r²SCAN on r²SCAN+rVV10 geometries gives a surface N atom (bonded to 2 H and Si, and to Sn of the adsorbate; donating 2 H bonds to N; 0.9 Å below the adsorbate-free surface's top heavy atom) beside intact adsorbed Sn(NMe2)4 on a-Si<sub>3</sub>N<sub>4</sub> surface at coverages of 4.3 nm⁻² for NH<sub>2</sub> and 4.3 nm⁻² for NH (surface concentration Γ = 0.86 nm⁻²) (remark: one small patch, and a learned potential made the glass; the surface is metastable, as it has a lower form; partly dissociated, with a bond stretched by over 18%; a bond of the surface opens) a ground-state partial charge on N from Bader analysis of -1.70 e and a net Bader charge of the core-ionized nitrogen atom, core-hole charge included of -1.48 e.